First-principles data

Compound & Symmetry & Case & Functional & Remark & Formation energy [eV/atom] \\
\hline
Ni$_{2}$Co$_{5}$Si$_{2}$Ge$_{2}$ & P3m1, no. 156 & - & LDA & doubtful: it includes the strain energy of another functional's geometry & -0.3 \\
Hg$_{6}$S$_{5}$Se & P31m, no. 157 & - & HSE06 & doubtful: it includes the strain energy of another functional's geometry & -0.2 \\
intermetallic CoPt$_{4}$ & I4/mmm, no. 139 & spins ferromagnetic & RPA@PBEsol & doubtful: it includes the strain energy of another functional's geometry & -0.1 \\
KAgF3 & Pm-3m & - & PBEsol & - & -1.9 \\